Calculated properties

formula; space group; system; method; remark; result
Ru; P63/mmc, hexagonal; isolated 2.35 nm thick (10-10) slab, conduction along [0001] at 300 K, 20 layers of atoms, each face ending in Ru and cut 0.78 Å above the layer beneath; RPBE on rescaled r2SCAN geometries; "not checked against measurements; functionals differ widely on its moments"; "ballistic conductance per width (Fermi level shifted by -0.2 eV) 36.4 G₀/nm; ballistic conductance per width (Fermi level shifted by -0.1 eV) 34.6 G₀/nm; ballistic conductance per width (Fermi level shifted by +0.1 eV) 32.3 G₀/nm; ballistic conductance per width (Fermi level shifted by +0.2 eV) 34.6 G₀/nm"
TiN; Fm-3m, cubic; isolated 1.06 nm thick (100) slab, number of atomic layers: 5, T: 300 K, transport axis: [011]; RPBE on rescaled r2SCAN geometries; not checked against measurements; "ballistic conductance per width 17.4 G₀/nm; ballistic conductance per cross-sectional area 1.26 ×10¹⁵ S/m²; ratio to the bulk's ballistic conductance per area 1.03; ratio to the bulk's conductivity (at the same constant relaxation time) 0.968"
AlTi; P4/mmm, tetragonal; isolated 0.69 nm thick (111) slab, 3 atomic monolayers, 300 K, J ∥ [1-10], 4-atom cell indexing; PBEsol on rescaled r2SCAN geometries; "not checked against measurements; functionals differ widely on its moments; another spin state competes"; "ballistic conductance per width (Fermi level shifted by -0.2 eV) 6.95 G₀/nm; ballistic conductance per width (Fermi level shifted by -0.1 eV) 7.17 G₀/nm; ballistic conductance per width (Fermi level shifted by +0.1 eV) 6.49 G₀/nm; ballistic conductance per width (Fermi level shifted by +0.2 eV) 5.44 G₀/nm"
MoP; P-6m2; free-standing 0.8 nm thick (0001) film, 5 atomic layers, both faces Mo-terminated, with 5.5 H atoms/nm² adsorbed in an ordered layer on the top face, 300 K, current along [11-20]; RPBE on rescaled r2SCAN geometries; "not checked against measurements; functionals differ widely on its moments"; "ballistic conductance per width 7.41 G₀/nm; ballistic conductance per cross-sectional area 0.718 ×10¹⁵ S/m²; ratio to the bulk's ballistic conductance per area 1.19; ratio to the bulk's conductivity (at the same constant relaxation time) 0.440; ratio to the clean film's ballistic conductance (along the same crystal direction) 0.738"
Nb; Im-3m, cubic; isolated 1.88 nm thick (110) slab, number of atomic layers: 8, T: 300 K, transport axis: [001]; r2SCAN; not checked against measurements; "ballistic conductance per width 40.5 G₀/nm; ballistic conductance per cross-sectional area 1.67 ×10¹⁵ S/m²; ratio to the bulk's ballistic conductance per area 0.875; ratio to the bulk's conductivity (at the same constant relaxation time) 0.805"
AlRh; Pm-3m, cubic; isolated 1.05 nm thick (110) slab, thickness: 5 atomic layers, top-side adsorbate: ordered F at 8 atoms/nm², temperature: 300 K, transport direction: [001]; RPBE on rescaled r2SCAN geometries; not checked against measurements; "ballistic conductance per width (Fermi level shifted by -0.2 eV) 9.36 G₀/nm; ballistic conductance per width (Fermi level shifted by -0.1 eV) 8.54 G₀/nm; ballistic conductance per width (Fermi level shifted by +0.1 eV) 6.71 G₀/nm; ballistic conductance per width (Fermi level shifted by +0.2 eV) 6.49 G₀/nm"
TiSi2; Fddd; free-standing 1.24 nm thick (010) film, with a the shortest axis and c the longest, 18 atomic layers, both faces Si-terminated and cut 0.72 Å above the next Ti layer, 300 K, current along [10-1]; RPBE on rescaled r2SCAN geometries; not checked against measurements; "ballistic conductance per width 7.35 G₀/nm; ballistic conductance per cross-sectional area 0.456 ×10¹⁵ S/m²; ratio to the bulk's ballistic conductance per area 0.793; ratio to the bulk's conductivity (at the same constant relaxation time) 0.570"
Co; Fm-3m; free-standing 0.52 nm thick (100) film, 3 atomic layers, 300 K, current along [001]; r2SCAN on rescaled PBEsol geometries; not checked against measurements; "ballistic conductance per width 7.85 G₀/nm; ballistic conductance per cross-sectional area 1.15 ×10¹⁵ S/m²; ratio to the bulk's ballistic conductance per area 0.917; ratio to the bulk's conductivity (at the same constant relaxation time) 1.01; share of the ballistic conductance in the majority spin channel 53 %"
Ir; Fm-3m, cubic; isolated 1.11 nm thick (111) slab, thickness: 5 atomic layers, top-side adsorbate: ordered F at 7.8 atoms/nm², temperature: 300 K, transport direction: [10-1]; PBEsol + non-self-consistent spin-orbit coupling on rescaled r2SCAN geometries; not checked against measurements; "ballistic conductance per width (Fermi level shifted by -0.2 eV) 19.6 G₀/nm; ballistic conductance per width (Fermi level shifted by -0.1 eV) 20.0 G₀/nm; ballistic conductance per width (Fermi level shifted by +0.1 eV) 18.9 G₀/nm; ballistic conductance per width (Fermi level shifted by +0.2 eV) 18.0 G₀/nm"
Mo3Al; Pm-3n; free-standing 0.19 nm thick (100) film, 1 atomic layer, both faces Al/Mo-terminated, 300 K, current along the more conductive in-plane <100> axis; PBEsol on rescaled r2SCAN geometries; "not checked against measurements; functionals differ widely on its moments; very sensitive to the Fermi level"; "ballistic conductance per width (Fermi level shifted by -0.2 eV) 3.49 G₀/nm; ballistic conductance per width (Fermi level shifted by -0.1 eV) 3.48 G₀/nm; ballistic conductance per width (Fermi level shifted by +0.1 eV) 5.69 G₀/nm; ballistic conductance per width (Fermi level shifted by +0.2 eV) 5.59 G₀/nm"
Mo; Im-3m, cubic; isolated 0.67 nm thick (110) slab, thickness: 3 atomic layers, top-side adsorbate: ordered H at 7.1 atoms/nm², temperature: 300 K, transport direction: [001]; r2SCAN; not checked against measurements; "ballistic conductance per width (Fermi level shifted by -0.2 eV) 10.5 G₀/nm; ballistic conductance per width (Fermi level shifted by -0.1 eV) 10.2 G₀/nm; ballistic conductance per width (Fermi level shifted by +0.1 eV) 11.0 G₀/nm; ballistic conductance per width (Fermi level shifted by +0.2 eV) 11.1 G₀/nm"
WC; P-6m2, hexagonal; isolated 0.44 nm thick (11-20) slab, number of atomic layers: 3, T: 300 K, transport axis: [0001]; RPBE on rescaled r2SCAN geometries; "not checked against measurements; functionals differ widely on its moments"; "ballistic conductance per width (Fermi level shifted by -0.2 eV) 5.86 G₀/nm; ballistic conductance per width (Fermi level shifted by -0.1 eV) 6.45 G₀/nm; ballistic conductance per width (Fermi level shifted by +0.1 eV) 6.25 G₀/nm; ballistic conductance per width (Fermi level shifted by +0.2 eV) 6.38 G₀/nm"
Cu; Fm-3m, cubic; isolated 0.62 nm thick (111) slab, thickness: 3 atomic layers, top-side adsorbate: ordered Cl at 9 atoms/nm², temperature: 300 K, transport direction: [1-21]; r2SCAN; "not checked against measurements; the adsorbed atoms are so close that they probably repel and overlap"; "ballistic conductance per width 8.47 G₀/nm; ballistic conductance per cross-sectional area 1.06 ×10¹⁵ S/m²; ratio to the bulk's ballistic conductance per area 0.939; ratio to the bulk's conductivity (at the same constant relaxation time) 0.793; ratio to the clean film's ballistic conductance (along the same crystal direction) 0.890"
TaAs; I41md, tetragonal; isolated 1.72 nm thick (100) slab, number of atomic layers: 10, T: 300 K, transport axis: [010]; PBEsol + non-self-consistent spin-orbit coupling on rescaled r2SCAN geometries; not checked against measurements; "ballistic conductance per width (Fermi level shifted by -0.2 eV) 3.71 G₀/nm; ballistic conductance per width (Fermi level shifted by -0.1 eV) 3.56 G₀/nm; ballistic conductance per width (Fermi level shifted by +0.1 eV) 2.85 G₀/nm; ballistic conductance per width (Fermi level shifted by +0.2 eV) 3.33 G₀/nm"
Au; Fm-3m, cubic; isolated 1.86 nm thick (100) slab, number of atomic layers: 9, T: 300 K, transport axis: [001]; PBEsol on rescaled r2SCAN geometries; not checked against measurements; "ballistic conductance per width (Fermi level shifted by -0.2 eV) 19.4 G₀/nm; ballistic conductance per width (Fermi level shifted by -0.1 eV) 19.4 G₀/nm; ballistic conductance per width (Fermi level shifted by +0.1 eV) 20.3 G₀/nm; ballistic conductance per width (Fermi level shifted by +0.2 eV) 20.9 G₀/nm"
RhSi; Pnma; free-standing 0.64 nm thick (001) film, 8 atomic layers, both faces Si-terminated and cut 0.93 Å above the next Rh layer, 300 K, current along [100]; r2SCAN; not checked against measurements; "ballistic conductance per width 2.65 G₀/nm; ballistic conductance per cross-sectional area 0.322 ×10¹⁵ S/m²; ratio to the bulk's ballistic conductance per area 2.75; ratio to the bulk's conductivity (at the same constant relaxation time) 4.37"
AlRu; Pm-3m, cubic; isolated 0.75 nm thick (100) slab, conduction along [011] at 300 K, ordered array of 5.6 nitrogen adatoms per nm² on the upper face of 5 atomic layers ending in aluminum on both sides; RPBE on rescaled r2SCAN geometries; not checked against measurements; "ballistic conductance per width 6.93 G₀/nm; ballistic conductance per cross-sectional area 0.711 ×10¹⁵ S/m²; ratio to the bulk's ballistic conductance per area 0.536; ratio to the bulk's conductivity (at the same constant relaxation time) 0.539; ratio to the clean film's ballistic conductance (along the same crystal direction) 1.54"
AlPt; P213, cubic; isolated 1.13 nm thick (111) slab, thickness: 16 atomic layers, surfaces: nonequivalent, top termination: Pt, cut 0.87 Å above the next Al layer, temperature: 300 K, current direction: [1-21]; PBEsol + non-self-consistent spin-orbit coupling on rescaled r2SCAN geometries; not checked against measurements; "ballistic conductance per width (Fermi level shifted by -0.2 eV) 3.17 G₀/nm; ballistic conductance per width (Fermi level shifted by -0.1 eV) 2.87 G₀/nm; ballistic conductance per width (Fermi level shifted by +0.1 eV) 3.64 G₀/nm; ballistic conductance per width (Fermi level shifted by +0.2 eV) 3.21 G₀/nm"
MoSi2; I4/mmm; free-standing 0.78 nm thick (001) film, 6 atomic layers, both faces Si-terminated and cut 1.29 Å above the next Mo layer, with 9.7 Cl atoms/nm² adsorbed in an ordered layer on the top face, 300 K, current along [010]; r2SCAN; "not checked against measurements; the adsorbed atoms are so close that they probably repel and overlap"; "ballistic conductance per width (Fermi level shifted by -0.2 eV) 5.09 G₀/nm; ballistic conductance per width (Fermi level shifted by -0.1 eV) 4.83 G₀/nm; ballistic conductance per width (Fermi level shifted by +0.1 eV) 6.11 G₀/nm; ballistic conductance per width (Fermi level shifted by +0.2 eV) 6.76 G₀/nm"
IrSi; Pnma; free-standing 1.11 nm thick (100) film, 12 atomic layers, both faces Si-terminated and cut 1.00 Å above the next Ir layer, 300 K, current along [010]; PBEsol on rescaled r2SCAN geometries; not checked against measurements; "ballistic conductance per width 8.91 G₀/nm; ballistic conductance per cross-sectional area 0.624 ×10¹⁵ S/m²; ratio to the bulk's ballistic conductance per area 0.901; ratio to the bulk's conductivity (at the same constant relaxation time) 0.641"
WSi2; I4/mmm, tetragonal; isolated 0.91 nm thick (110) slab, number of atomic layers: 4, T: 300 K, transport axis: [1-10]; PBEsol + non-self-consistent spin-orbit coupling on rescaled r2SCAN geometries; not checked against measurements; "ballistic conductance per width 6.36 G₀/nm; ballistic conductance per cross-sectional area 0.542 ×10¹⁵ S/m²; ratio to the bulk's ballistic conductance per area 4.11; ratio to the bulk's conductivity (at the same constant relaxation time) 2.32"
W; Im-3m, cubic; isolated 3.01 nm thick (100) slab, number of atomic layers: 19, T: 300 K, transport axis: [011]; r2SCAN; not checked against measurements; "ballistic conductance per width (Fermi level shifted by -0.2 eV) 23.9 G₀/nm; ballistic conductance per width (Fermi level shifted by -0.1 eV) 24.5 G₀/nm; ballistic conductance per width (Fermi level shifted by +0.1 eV) 24.9 G₀/nm; ballistic conductance per width (Fermi level shifted by +0.2 eV) 23.4 G₀/nm"
NiSi; Pnma, orthorhombic; isolated 1.28 nm thick (100) slab, [010] transport at 300 K, 20 atomic layers, two Si-terminated surfaces with an as-cut outer Si–Ni interlayer distance of 0.87 Å; RPBE on rescaled r2SCAN geometries; not checked against measurements; "ballistic conductance per width (Fermi level shifted by -0.2 eV) 10.2 G₀/nm; ballistic conductance per width (Fermi level shifted by -0.1 eV) 9.57 G₀/nm; ballistic conductance per width (Fermi level shifted by +0.1 eV) 7.68 G₀/nm; ballistic conductance per width (Fermi level shifted by +0.2 eV) 8.52 G₀/nm"
NbAs; I41md, tetragonal; isolated 0.59 nm thick (001) slab, asymmetric slab of 4 atomic layers, ordered H adlayer (8.3 atoms/nm²) on the Nb-terminated top surface, 300 K, transport along the lower-conductivity in-plane <100> direction; r2SCAN; "not checked against measurements; magnetic here, unlike the bulk, perhaps spuriously; functionals differ widely on its moments; very sensitive to the Fermi level"; "ballistic conductance per width 2.00 G₀/nm; ballistic conductance per cross-sectional area 0.263 ×10¹⁵ S/m²; ratio to the bulk's ballistic conductance per area 5.21; ratio to the bulk's conductivity (at the same constant relaxation time) 3.45; share of the ballistic conductance in the majority spin channel 41 %; ratio to the clean film's ballistic conductance (along the same crystal direction) 0.732"
CoSi2; Fm-3m, cubic; isolated 3.07 nm thick (111) slab, 30 atomic layers thick, terminated on each side by Si 0.77 Å above the next Co plane before relaxation, ordered top-side N adsorption at 8.2×10¹⁴ atoms/cm², [1-21] transport at 300 K; RPBE on rescaled r2SCAN geometries; not checked against measurements; "ballistic conductance per width 27.3 G₀/nm; ballistic conductance per cross-sectional area 0.681 ×10¹⁵ S/m²; ratio to the bulk's ballistic conductance per area 0.853; ratio to the bulk's conductivity (at the same constant relaxation time) 0.654; ratio to the clean film's ballistic conductance (along the same crystal direction) 0.921"
AlNi; Pm-3m, cubic; isolated 0.4 nm thick (110) slab, number of atomic layers: 2, T: 300 K, transport axis: [001]; PBEsol on rescaled r2SCAN geometries; not checked against measurements; "ballistic conductance per width 7.18 G₀/nm; ballistic conductance per cross-sectional area 1.37 ×10¹⁵ S/m²; ratio to the bulk's ballistic conductance per area 1.38; ratio to the bulk's conductivity (at the same constant relaxation time) 0.883"
Mo3Si; Pm-3n, cubic; isolated 0.78 nm thick (110) slab, 9 atomic layers thick, Si-terminated top and bottom, current in the [001] direction at 300 K; PBEsol on rescaled r2SCAN geometries; not checked against measurements; "ballistic conductance per width (Fermi level shifted by -0.2 eV) 3.90 G₀/nm; ballistic conductance per width (Fermi level shifted by -0.1 eV) 5.24 G₀/nm; ballistic conductance per width (Fermi level shifted by +0.1 eV) 5.82 G₀/nm; ballistic conductance per width (Fermi level shifted by +0.2 eV) 6.39 G₀/nm"
Rh; Fm-3m, cubic; isolated 1.76 nm thick (111) slab, number of atomic layers: 8, T: 300 K, transport axis: [1-21]; RPBE on rescaled r2SCAN geometries; "not checked against measurements; the relaxation wasn't fully converged; functionals differ widely on its moments"; "ballistic conductance per width (Fermi level shifted by -0.2 eV) 44.1 G₀/nm; ballistic conductance per width (Fermi level shifted by -0.1 eV) 40.9 G₀/nm; ballistic conductance per width (Fermi level shifted by +0.1 eV) 40.5 G₀/nm; ballistic conductance per width (Fermi level shifted by +0.2 eV) 39.9 G₀/nm"
NiSi2; Fm-3m, cubic; isolated 0.93 nm thick (111) slab, [1-21] transport at 300 K, 9 atomic layers, two Si-terminated surfaces with an as-cut outer Si–Ni interlayer distance of 0.78 Å; PBEsol on rescaled r2SCAN geometries; not checked against measurements; "ballistic conductance per width (Fermi level shifted by -0.2 eV) 5.52 G₀/nm; ballistic conductance per width (Fermi level shifted by -0.1 eV) 5.59 G₀/nm; ballistic conductance per width (Fermi level shifted by +0.1 eV) 9.55 G₀/nm; ballistic conductance per width (Fermi level shifted by +0.2 eV) 9.92 G₀/nm"
TaP; I41md, tetragonal; isolated 0.5 nm thick (100) slab, number of atomic layers: 3, T: 300 K, transport axis: [001]; PBEsol on rescaled r2SCAN geometries; not checked against measurements; "ballistic conductance per width (Fermi level shifted by -0.2 eV) 1.71 G₀/nm; ballistic conductance per width (Fermi level shifted by -0.1 eV) 1.55 G₀/nm; ballistic conductance per width (Fermi level shifted by +0.1 eV) 1.57 G₀/nm; ballistic conductance per width (Fermi level shifted by +0.2 eV) 1.52 G₀/nm"
CoSi; P213, cubic; isolated 0.66 nm thick (100) slab, ordered adsorption of 5.2 O atoms per nm² on the upper surface of a film 12 atomic layers thick, both surfaces ending in Co/Si and cut 0.87 Å above the next Co/Si layer, current flow at 300 K along the in-plane <100> direction that conducts better; RPBE on rescaled r2SCAN geometries; not checked against measurements; "ballistic conductance per width 1.63 G₀/nm; ballistic conductance per cross-sectional area 0.189 ×10¹⁵ S/m²; ratio to the bulk's ballistic conductance per area 2.50; ratio to the bulk's conductivity (at the same constant relaxation time) 2.51; share of the ballistic conductance in the majority spin channel 81 %"
PtSi; Pnma, orthorhombic; isolated 0.54 nm thick (010) slab, number of atomic layers: 3, T: 300 K, transport axis: [100]; PBEsol on rescaled r2SCAN geometries; not checked against measurements; "ballistic conductance per width 3.65 G₀/nm; ballistic conductance per cross-sectional area 0.525 ×10¹⁵ S/m²; ratio to the bulk's ballistic conductance per area 1.17; ratio to the bulk's conductivity (at the same constant relaxation time) 0.762"